In-Ga-Zn oxide (amorphous, 3:2:1 metal atomic ratio), In atom (bonded to 5 O; 3.95 Å from the defect) at an O vacancy with one H 6.8 Å away (charge +1; as H on metal; the missing O was bonded to 2 In, 1 Ga and 1 Zn; the metals nearest to the vacant site are Zn at 1.9 Å, In at 1.9 Å, Ga at 2.3 Å, In at 2.5 Å and In at 3.4 Å); LAK on r2SCAN geometries (remark: such values missed their lab check, which had only other elements; a learned potential made the glass; includes a lasting rearrangement of the glass); QCC C_Q for In-115 -158 MHz
amorphous In-Ga oxide (In:Ga = 3:1), In atom (neighbours O at 2.06, 2.13, 2.14 and 2.32 Å; H at 1.95 Å; nearest metal In at 3.33 Å; 1.95 Å from the defect) at interstitial H (charge -1; as H on metal; nearest metals In at 2.0 Å, In at 2.1 Å, In at 2.1 Å, In at 2.4 Å and In at 4.0 Å); HSE06 on r2SCAN geometries (remark: such values missed their lab check, which had only other elements; a learned potential made the glass; usually not the lowest form at this charge; the sign means little, as η is near 1); QCC C_Q for In-115 -367 MHz; asymmetry parameter η of the electric field gradient tensor 0.89
a-In-Zn-O (cation ratio In:Zn = 5:1), In atom (bonded to 6 O at 2.09 to 2.26 Å), undefected host, quenched structure no. 3; r2SCAN meta-GGA (remark: such values missed their lab check, which had only other elements; a learned potential made the glass); QCC C_Q for In-115 -227 MHz; asymmetry parameter η of the electric field gradient tensor 0.23
amorphous In-Ga-Zn oxide (In:Ga:Zn = 3:1:1), In atom (bonded to 5 O; 2.70 Å from the defect) at an O vacancy holding one H (charge +1; as H on metal; the missing O was bonded to 3 In and 1 Zn; nearest metals In at 2.1 Å, In at 2.2 Å, Zn at 2.6 Å, In at 2.7 Å and Zn at 2.9 Å); r2SCAN meta-GGA (remark: such values missed their lab check, which had only other elements; a learned potential made the glass); QCC C_Q for In-115 -280 MHz; asymmetry parameter η of the electric field gradient tensor 0.25
In-Ga-Zn oxide (amorphous, 2:3:1 metal atomic ratio), In atom (bonded to 6 O; 3.97 Å from the defect) at an O vacancy (charge +2; the missing O was bonded to 2 In and 2 Ga; nearest metals Ga at 2.2 Å, In at 2.4 Å, In at 2.5 Å, Ga at 3.0 Å and Ga at 3.3 Å); LAK on r2SCAN geometries (remark: such values missed their lab check, which had only other elements; a learned potential made the glass); QCC C_Q for In-115 -218 MHz
amorphous In-Ga oxide (In:Ga = 2:1), In atom (bonded to 5 O at 2.04 to 2.45 Å), defect-free, quenched sample 6; r2SCAN meta-GGA (remark: such values missed their lab check, which had only other elements; a learned potential made the glass); QCC C_Q for In-115 209 MHz; asymmetry parameter η of the electric field gradient tensor 0.51
amorphous In2O3 (a-In2O3), In atom (bonded to 5 O at 2.07 to 2.20 Å), undefected host, quenched structure no. 5; r2SCAN meta-GGA (remark: such values missed their lab check, which had only other elements; a learned potential made the glass); QCC C_Q for In-115 183 MHz; asymmetry parameter η of the electric field gradient tensor 0.30
amorphous InGaZnO4 (a-InGaZnO4), In atom (bonded to 5 O; 3.27 Å from the defect) at an O vacancy with one H 2.7 Å away (charge -1; as H on metal; the missing O was bonded to 1 In and 3 Zn; the metals nearest to the vacant site are In at 1.4 Å, Zn at 2.2 Å, Zn at 2.4 Å, Zn at 3.0 Å and In at 3.2 Å); r2SCAN meta-GGA (remark: such values missed their lab check, which had only other elements; a learned potential made the glass; metals trap two of the electrons, and in HSE06 such forms are almost never as stable as charge +1; includes a lasting rearrangement of the glass); QCC C_Q for In-115 -190 MHz; asymmetry parameter η of the electric field gradient tensor 0.70
In-Ga-Zn oxide (amorphous, 10:1:1 metal atomic ratio), In atom (bonded to 5 O; 3.66 Å from the defect) at an O vacancy (charge 0; the missing O was bonded to 3 In; nearest metals In at 2.1 Å, In at 2.2 Å, In at 2.8 Å, In at 3.6 Å and In at 3.6 Å); LAK on r2SCAN geometries (remark: such values missed their lab check, which had only other elements; a learned potential made the glass; it may ionize in a larger cell; includes a lasting rearrangement of the glass); QCC C_Q for In-115 -135 MHz
amorphous In-Ga-Zn oxide (In:Ga:Zn = 2:1:3), In atom (with a share of the trapped electrons; neighbours O at 2.15, 2.22, 2.23 and 2.39 Å; nearest metal Zn at 2.69 Å; 3.71 Å from the defect) at an O vacancy (charge 0; the missing O was bonded to 3 In and 1 Zn; nearest metals In at 2.2 Å, In at 2.3 Å, Zn at 2.4 Å, Zn at 3.2 Å and Zn at 3.2 Å); LAK on r2SCAN geometries (remark: such values missed their lab check, which had only other elements; a learned potential made the glass; it may ionize in a larger cell; includes a lasting rearrangement of the glass); QCC C_Q for In-115 -257 MHz; asymmetry parameter η of the electric field gradient tensor 0.65
amorphous In-Zn oxide (In:Zn = 2:1), In atom (bonded to 5 O; 3.42 Å from the defect) at an O vacancy (charge +2; the missing O was bonded to 3 In; nearest metals In at 2.0 Å, In at 2.5 Å, In at 3.4 Å, In at 3.5 Å and In at 3.7 Å); HSE06 on r2SCAN geometries (remark: such values missed their lab check, which had only other elements; a learned potential made the glass); QCC C_Q for In-115 151 MHz
a-In-Ga-O (cation ratio In:Ga = 1:2), In atom (bonded to 5 O and 1 H; to 6 O without the defect; 1.93 Å from the defect) at interstitial H (charge -1; as H on metal; nearest metals Ga at 1.7 Å, In at 1.9 Å, Ga at 3.0 Å, Ga at 3.3 Å and In at 3.3 Å); LAK on r2SCAN geometries (remark: such values missed their lab check, which had only other elements; a learned potential made the glass; usually not the lowest form at this charge); QCC C_Q for In-115 -226 MHz